Calculated properties

Compound & Case & Method & Remark & Result \\
\hline
N(CH$_{3}$)$_{2}$(ads) on CoSi$_{2}$(110) with Co/Si termination & - & rev-vdW-DF2 & this method missed its lab check & formation energy relative to CH$_{4}$(g), NH$_{3}$(g) and H$_{2}$(g) 0.66 eV \\
V_Ga near the Al$_{2}$O$_{3}$/In$_{0.5}$Ga$_{0.5}$As(110) interface & 5.0 Å into the In0.5Ga0.5As from interface 1, the upper (110) face of In0.5Ga0.5As against Al2O3, at a site bonded to 4 As, Fermi level at the VBM of In0.5Ga0.5As, against α-Ga & HISS & one site in one model; a hybrid's energy for a metal is a doubtful reference; not checked against measurements & formation energy (q = -1) 4.21 eV \\
CHC(O)CC(CH)O adsorbed on Ir(100) & - & rev-vdW-DF2 & this method missed its lab check & formation energy relative to CH$_{4}$(g), H$_{2}$O(g) and H$_{2}$(g) 5.16 eV \\
Cl_O defect in a-Ga-Zn-O (Ga/Zn = 1/1) & site average, E$_{F}$ at the conduction-band edge, referenced to ½Cl$_{2}$ and ½O$_{2}$ & HISS & a learned potential made the glass; not checked against measurements; some of its traps are shallow in r2SCAN, and may ionise in a larger cell & defect formation energy, q = -1 2.41 eV \\
O_i near the SiO$_{2}$/Si$_{0.5}$Ge$_{0.5}$(001) interface, Si$_{0.5}$Ge$_{0.5}$ coherently strained to Si & 0.9 Å into the Si0.5Ge0.5 from interface 2, bonded to 2 Si at charge 0, bonded to 2 Si at charge -2, Fermi level at the VBM of Si0.5Ge0.5, against O2 molecules & HISS & one site in one model; the defect moves or rebonds away from this site; not checked against measurements & formation energy (q = 0) -3.98 eV \\
O interstitial in amorphous In-Ga-Zn-O (In:Ga:Zn = 10:1:1) & at a site where it rests at charge 0 as a peroxide ion, with O bonded to Ga at 1.86 Å, In at 2.40 Å, and O bonded to Zn at 2.19 Å, In at 2.20 Å, In at 2.22 Å, Fermi level at the conduction band minimum, against ½O2 & HSE06 (relaxed in HSE06) & a learned potential made the glass; not checked against measurements, and a related check on crystals missed; one site in one model; a lower form exists & defect formation energy, q = -2 -0.90 eV \\
Zr(CH3NCH2)(N(CH3)2) adsorbed on Al-terminated D023-ZrAl3(110) & - & RPBE//rev-vdW-DF2 & the same calculation in rev-vdW-DF2 missed its lab check & energy of formation from Zr(s), CH$_{4}$(g), NH$_{3}$(g) and H$_{2}$(g) 3.36 eV \\
RhCl₂ adsorbed on the mixed aluminum/rhodium-terminated (110) face of RhAl already covered with 5.9 AlCl species per square nanometer & lateral cell area: 1.01 nm² & optB88-vdW//rev-vdW-DF2 & the same calculation in rev-vdW-DF2 missed its lab check on clean surfaces; the layer rearranges into a higher form than its reference, and a lower one may exist; an adsorbed state may be short-lived & formation energy E$_{f}$ with respect to solid rhodium and gaseous HCl and H$_{2}$ 0.07 eV; shift in adsorption energy vs. the clean surface (positive if weaker) 1.84 eV \\
near-interface C_Si in SiO$_{2}$/4H-SiC (polar faces) & 5.2 Å into the amorphous SiO2 from interface 2, the C face, (000-1), of 4H-SiC against SiO2, at a site bonded to 4 O, Fermi level at the VBM of 4H-SiC, against graphite and Si & r2SCAN meta-GGA & one site in one model; not converged with the cell's size; not checked against measurements & formation energy (q = -2) 14.39 eV \\
interstitial H near the interfaces of the HfO$_{2}$/SiO$_{2}$ stack on Si(001) & 1.3 Å into the amorphous HfO2 from interface 3, the second interface of SiO2 with HfO2, bonded to 1 O at charge +1, bonded to 2 Hf at charge -1, Fermi level at the VBM of Si, against H2 molecules & HISS & one site in one model; not checked against measurements & formation energy (q = +1) -0.48 eV \\
H_i near the HfO$_{2}$/GaAs(001) interface with Ga termination & 0.1 Å into the amorphous HfO2 from interface 2, the lower cation-terminated (001) face of GaAs against HfO2, bonded to 1 O at charge +1, bonded to 1 Ga + 1 Hf at charge -1, Fermi level at the VBM of GaAs, against H2 molecules & HSE06 hybrid DFT & one site in one model; the H stays a proton, with its electrons on the stack's own atoms; not checked against measurements & formation energy (q = 0) 1.25 eV \\
N replacing O near the interface of SiO$_{2}$ on the polar GaN surfaces & 6.0 Å into the amorphous SiO2 from interface 2, the N face, (000-1), of GaN against SiO2, at a site bonded to 2 Si, Fermi level at the VBM of GaN, against N2 molecules and O2 molecules & HSE06 hybrid DFT & one site in one model; not checked against measurements & formation energy (q = +1) 4.74 eV; formation energy (q = 0) 5.18 eV; formation energy (q = -1) 8.03 eV \\
SiHI$_{2}$* on Ni/Si-terminated NiSi(111) bearing 1.9 pre-adsorbed 1-dimethylamino-2-propoxide (dmap) ligands per nm² & 1.54 nm² cell, dmap: 1-dimethylamino-2-propoxide & rev-vdW-DF2 & this method missed its lab check on clean surfaces; the layer has a lower arrangement that the search missed & formation energy relative to HI(g), SiH$_{4}$(g) and H$_{2}$(g) -2.75 eV \\
CC(O)CC(CF$_{2}$)O adsorbate on Al/Cu-terminated η2-CuAl(001) slab (axes b < c < a) & - & rev-vdW-DF2 & this method missed its lab check & energy of formation from CH$_{4}$(g), H$_{2}$O(g), HF(g) and H$_{2}$(g) 8.18 eV \\
titanium interstitial (Ti_i) in the vicinity of the Si(001)–SiO$_{2}$ interface (structural model 2) & 1.0 Å into the Si from interface 1, bonded to 3 O + 1 Si at charge +2, bonded to 3 O + 1 Si at charge -1, Fermi level at the VBM of Si, against hcp Ti & r2SCAN meta-GGA & one site in one model; not checked against measurements & formation energy (q = +1) -0.49 eV; formation energy (q = 0) -0.05 eV; formation energy (q = -1) 0.70 eV \\
H interstitial near the amorphous HfO$_{2}$/amorphous In$_{2}$O$_{3}$ interface & within amorphous In$_{2}$O$_{3}$, 2.3 Å off interface 1, attached to 1 O in charge state q = +1, to 2 In in charge state q = -1, electron chemical potential at the VBM of a-In$_{2}$O$_{3}$, H$_{2}$ molecules as reference & HSE06 hybrid DFT & one site in one model; its depth differs with its charge; not checked against measurements & formation energy (q = -1) 3.70 eV \\
interstitial O$_{2}$ in an amorphous In–Ga–Zn oxide with atomic ratio In:Ga:Zn = 1:4:1 & void-adjacent sites (mean), Fermi energy at the CB minimum, w.r.t. O$_{2}$ gas & DD-PBE0 & a learned potential made the glass; not checked against measurements, and a related check on crystals missed; without dispersion & defect formation energy, q = 0 1.21 eV; defect formation energy, q = -1 -0.11 eV; defect formation energy, q = -2 -1.28 eV \\
Hf(NH)Br4 adsorbed on Hf/N-terminated HfN(100) & - & RPBE//rev-vdW-DF2 & the same calculation in rev-vdW-DF2 missed its lab check & energy of formation from Hf(s), HBr(g), NH$_{3}$(g) and H$_{2}$(g) -9.12 eV \\
NH$_{2}$NH on the (110) surface of molybdenum precovered with 12.5 CO species per nm² & in-plane cell area 1.12 nm² & RPBE//rev-vdW-DF2 & the same calculation in rev-vdW-DF2 missed its lab check on clean surfaces & formation energy with NH$_{3}$(g) and H$_{2}$(g) as reference states 2.01 eV; shift in adsorption energy vs. the clean surface (positive if weaker) 1.45 eV \\
AlH(CH$_{3}$) adsorbed on Al/Cu-terminated θ-CuAl$_{2}$(101) & - & r2SCAN+rVV10//rev-vdW-DF2 & the same calculation in rev-vdW-DF2 missed its lab check & E$_{f}$ relative to Al(s) and CH$_{4}$(g) 0.06 eV \\
Ga on Al's site near the interface of Al2O3 on Al0.25Ga0.75N(0001) & 4.8 Å into the amorphous Al2O3 from interface 1, the Ga face, (0001), of Al0.25Ga0.75N against Al2O3, at a site bonded to 4 O, Fermi level at the VBM of Al0.25Ga0.75N, against α-Ga and fcc Al & HSE06 hybrid DFT & one site in one model; a hybrid's energy for a metal is a doubtful reference; not checked against measurements & formation energy (q = 0) 2.73 eV; formation energy (q = -1) 6.92 eV; formation energy (q = -2) 10.31 eV \\
nitrogen on the oxygen site near the Al$_{2}$SiO$_{5}$/GaN(0001) interface & 0.8 Å into the amorphous Al2SiO5 from interface 1, the Ga face, (0001), of GaN against Al2SiO5, at a site bonded to 2 Al + 1 Ga, Fermi level at the VBM of GaN, against N2 molecules and O2 molecules & r2SCAN meta-GGA & one site in one model; not checked against measurements & formation energy (q = 0) 4.93 eV; formation energy (q = -1) 6.57 eV \\
TaBr on Si-precovered (15.7 nm⁻²), Si-terminated TaSi$_{2}$(10$\bar{1}$2) & in-plane cell area 1.53 nm² & optB88-vdW//rev-vdW-DF2 & the same calculation in rev-vdW-DF2 missed its lab check on clean surfaces; the layer has a lower arrangement that the search missed; the layer is metastable & formation energy E$_{f}$ with respect to solid tantalum and gaseous HBr and H$_{2}$ -2.47 eV \\
atomic Si adsorbed on Rh(211) precovered with 4.5 Si per nm² & 1.78 nm² cell & RPBE//rev-vdW-DF2 & the same calculation in rev-vdW-DF2 missed its lab check on clean surfaces & formation energy with SiH$_{4}$(g) and H$_{2}$(g) as reference states -1.41 eV \\